DFT results

Task: estimate the HSE06 hybrid DFT result for the (010) surface of AgAuS4 (P2/c) (ending in Ag over 2 S, from the bulk band edges).
Answer: ionization potential (IP) 5.33 eV

Task: estimate the r²SCAN+rVV10 result for the (001) surface plane of HgAs2 (C2/m, monoclinic) (terminated by As over Hg).
Answer: isotropic surface stress f (tensile positive) 0.1 N/m

Q: What does r2SCAN meta-GGA give for the (111) surface plane of fluorite-type PtGa2 (Fm-3m, cubic) (terminated by Ga over Pt)?
A: The Ga surface-atom displacement along the outward normal, referenced to the slab center is -0.19 Å.

Task: estimate the HSE06 hybrid DFT result for interstitial S in Sr5SeS4 (C2/m) (remark: further charges may be stable).
Answer: transition level ε(+2/0) measured from the VBM 0.20 eV, transition level ε(+2/0) measured down from the CBM 3.09 eV, transition level ε(0/-2) measured from the VBM 3.07 eV and transition level ε(0/-2) measured down from the CBM 0.22 eV

Task: estimate the r2SCAN meta-GGA result for Ti5TaO12 (C2/m).
Answer: formation energy -3.27 eV atom⁻¹

Task: estimate the r2SCAN meta-GGA result for a neutral Ni vacancy in Sc3NiSi3 (C2/m, monoclinic) (under nickel-rich conditions).
Answer: unrelaxed E_form 2.23 eV and net moment change 0.0 μ_B

Q: What does r²SCAN with HSE06 band edges give for H in an interstitial position in K2ZrGe2O7 (C2/c, monoclinic)?
A: The transition level ε(+1/-1) measured from the VBM is 4.31 eV and the transition level ε(+1/-1) measured down from the CBM is 1.63 eV.

Task: estimate the r²SCAN+rVV10 with HSE06 band edges result for As on Ge's site in delta-GeS2 (I41/acd).
Answer: FWHM at 300 K of the luminescence from hole capture by a centre of charge 0 0.45 eV

Q: What does r2SCAN meta-GGA give for the (210) surface plane of cubic antiperovskite Ca3AsN (terminated by half a layer of CaAs over Ca2N)?
A: The energy of the lowest unoccupied surface state below the CBM is 0.33 eV and the isotropic surface stress f (tensile positive) is 0.4 N/m.

Q: What does r²SCAN with HSE06 band edges give for a Mg dopant on an Al site in Al8SbAs7 (F-43m, cubic) (Wyckoff position 16e at (0.13, 0.13, 0.13)) (remark: further charges may be stable)?
A: The acceptor ionization energy (0/-1) is 0.46 eV and the transition level ε(0/-1) measured down from the CBM is 1.19 eV.

Q: What does r2SCAN meta-GGA give for the (111) surface plane of gamma-Ge3N4 (Fd-3m, cubic) (terminated by half a layer of Ge over 4 N, from the bulk band edges)?
A: The ionization potential (IP) is 6.03 eV.

Q: What does HSE06 hybrid DFT give for H in an interstitial position in Ba2GeO4 (P21/c, monoclinic)?
A: The transition level ε(+1/-1) measured from the VBM is 4.14 eV and the transition level ε(+1/-1) measured down from the CBM is 1.69 eV.